Q: What does r2SCAN+rVV10 give for tetragonal ZrO₂(101) on trigonal CaMg₂As₂(0001)?
A: The work of separation is 1.18 J m⁻², the closest atomic contact across the interface is 1.96 Å and the interfacial dipole energy is 0.401 eV.

Q: What does r2SCAN+rVV10 give for cubic GaP(110) on tetragonal AlInP₂(100) [zincblende (110)]?
A: The work of separation is 2.10 J m⁻², the closest atomic contact across the interface is 2.37 Å and the interfacial dipole energy is 0.0505 eV.

Q: What does r2SCAN+rVV10 give for TiSi₂(021) [Cmcm] on hexagonal PrBr₃(10-10) (remark: this method failed a lab check: work of separation)?
A: The work of separation is 0.175 J m⁻².

Task: estimate the r2SCAN+rVV10 result for R-3m Bi2Te3(0001) on P63/mmc InSe(0001).
Answer: work of separation 0.203 J m⁻², closest atomic contact across the interface 3.61 Å and interfacial dipole energy -0.0138 eV

Q: What does r2SCAN+rVV10 give for a Tl(0001) coating on LiNbO₃(11−20) (remark: this method failed a lab check: a work of adhesion's change between two substrates)?
A: The work of separation is 0.400 J m⁻², the work of adhesion Wad (at most 2γ_metal) is 0.399 J m⁻² and the Young–Dupré contact angle is 98.6 deg.

Task: estimate the r2SCAN+rVV10 result for cubic Na₂Se(111) on cubic Ge(111).
Answer: work of separation 0.461 J m⁻², closest atomic contact across the interface 2.57 Å and interfacial dipole energy -2.74 eV

Q: What does r2SCAN+rVV10 give for P-6m2 WN(10-10) on P21/c ZrO2(110) (remark: this method failed a lab check: work of separation)?
A: The work of separation is 1.59 J m⁻².

Q: What does r2SCAN+rVV10 give for P2/c MgWO4(010) on Fm-3m LiI(100)?
A: The work of separation is 0.289 J m⁻², the closest atomic contact across the interface is 2.02 Å and the interfacial dipole energy is -0.372 eV.

Q: What does r2SCAN+rVV10 give for orthorhombic TlAgTe(001) on cubic InP(111)B?
A: The work of separation is 0.724 J m⁻², the closest atomic contact across the interface is 2.41 Å and the interfacial dipole energy is -0.611 eV.

Task: estimate the r2SCAN+rVV10 result for cubic LaCd(100) on hexagonal InN(10-10) (remark: this method failed a lab check: work of separation).
Answer: work of separation 2.69 J m⁻²

Task: estimate the r2SCAN+rVV10 result for hexagonal BN(0001) on cubic InAs(110).
Answer: work of separation 0.246 J m⁻², closest atomic contact across the interface 3.39 Å and interfacial dipole energy -0.246 eV

Q: What does r2SCAN+rVV10 give for Fm-3m Rb2S(111) on P-3m1 SnS2(0001)?
A: The work of separation is 0.281 J m⁻², the closest atomic contact across the interface is 3.28 Å and the interfacial dipole energy is -2.36 eV.

Q: What does r2SCAN+rVV10 give for cubic Pd(100) on trigonal La₂O₃(0001), fit 3 (remark: this method failed a lab check: work of separation)?
A: The work of separation is 1.36 J m⁻².

Q: What does r2SCAN+rVV10 give for cubic Ag(100) on tetragonal Hf₂Si(001)?
A: The work of separation is 3.27 J m⁻², the closest atomic contact across the interface is 2.87 Å and the Φ(Ag) − Φ(Hf₂Si) is -0.0386 eV.

Task: estimate the r2SCAN+rVV10 result for tetragonal MoSi₂(110) on rhombohedral RbHoS₂(0001), fit 2 (remark: this method failed a lab check: work of separation).
Answer: work of separation 0.314 J m⁻²

Q: What does r2SCAN+rVV10 give for R-3m Sr3V2O8(0001) on Pm-3m SrTiO3(100), fit 2?
A: The work of separation is 1.10 J m⁻², the closest atomic contact across the interface is 1.99 Å and the interfacial dipole energy is -2.52 eV.

Q: What does r2SCAN+rVV10 give for Pm-3m YZn(111) on Pnma PbCl2(001) (remark: this method failed a lab check: work of separation)?
A: The work of separation is 1.27 J m⁻².

Q: What does r2SCAN+rVV10 give for monoclinic PbTi₃O₇(001) on orthorhombic RuSb₂(010)?
A: The work of separation is 0.403 J m⁻², the closest atomic contact across the interface is 2.16 Å and the interfacial dipole energy is 0.0281 eV.

Task: estimate the r2SCAN+rVV10 result for cubic Al(100) on orthorhombic PtO₂(110) (remark: this method failed a lab check: work of separation).
Answer: work of separation 4.12 J m⁻²

Q: What does r2SCAN+rVV10 give for Pnma PtSi(011) on P4/mmm NbIr(101)?
A: The work of separation is 3.34 J m⁻², the closest atomic contact across the interface is 2.30 Å and the Φ(PtSi) − Φ(NbIr) is 0.708 eV.

Q: What does r2SCAN+rVV10 give for cubic TaC(100) on trigonal Ag₂F(01-11)?
A: The work of separation is 1.75 J m⁻², the closest atomic contact across the interface is 2.03 Å and the Φ(TaC) − Φ(Ag₂F) is -1.03 eV.

Q: What does r2SCAN+rVV10 give for orthorhombic NdRhO₃(011) on orthorhombic LaBO₃(011)?
A: The work of separation is 2.17 J m⁻², the closest atomic contact across the interface is 2.05 Å and the interfacial dipole energy is 1.39 eV.

Task: estimate the r2SCAN+rVV10 result for a Co(0001) coating on MgAl₂O₄(001) (remark: this method failed a lab check: a work of adhesion's change between two substrates).
Answer: work of separation 0.910 J m⁻², work of adhesion Wad (at most 2γ_metal) 0.914 J m⁻² and Young–Dupré contact angle 130 deg

Q: What does r2SCAN+rVV10 give for tetragonal ZnIn₂Se₄(100) on cubic Ge(100)?
A: The work of separation is 1.09 J m⁻², the closest atomic contact across the interface is 2.36 Å and the interfacial dipole energy is 0.852 eV.

Q: What does r2SCAN+rVV10 give for hexagonal GaS(0001) on hexagonal ZnO(0001)B, fit 3?
A: The work of separation is 0.591 J m⁻² and the closest atomic contact across the interface is 2.31 Å.

Q: What does r2SCAN+rVV10 give for tetragonal MoO₂(101) on rhombohedral B₆O(01-12) (remark: this method failed a lab check: work of separation)?
A: The work of separation is 3.24 J m⁻².

Task: estimate the r2SCAN+rVV10 result for hexagonal BN(0001) on rhombohedral AlF₃(10-11).
Answer: work of separation 0.173 J m⁻², closest atomic contact across the interface 2.74 Å and interfacial dipole energy -0.161 eV

Q: What does r2SCAN+rVV10 give for tetragonal Ti₃Ge(110) on cubic NdZn(110)?
A: The work of separation is 2.30 J m⁻², the closest atomic contact across the interface is 2.54 Å and the Φ(Ti₃Ge) − Φ(NdZn) is 0.389 eV.

Q: What does r2SCAN+rVV10 give for rhombohedral ZnPdF₆(0001) on hexagonal MoTe₂(0001)?
A: The work of separation is 0.570 J m⁻², the closest atomic contact across the interface is 2.89 Å and the interfacial dipole energy is 3.17 eV.

Task: estimate the r2SCAN+rVV10 result for cubic NdZn(100) on cubic MgO(100) (remark: this method failed a lab check: work of separation).
Answer: work of separation 0.746 J m⁻²

Task: estimate the r2SCAN+rVV10 result for monoclinic Nb₆C₅(110) on orthorhombic Y₃Ge₄(001).
Answer: work of separation 2.95 J m⁻², closest atomic contact across the interface 2.10 Å and Φ(Nb₆C₅) − Φ(Y₃Ge₄) -0.693 eV

Task: estimate the r2SCAN+rVV10 result for Fd-3m PrMg2(110) on Pca21 ZrO2(110) (remark: this method failed a lab check: work of separation).
Answer: work of separation 1.91 J m⁻²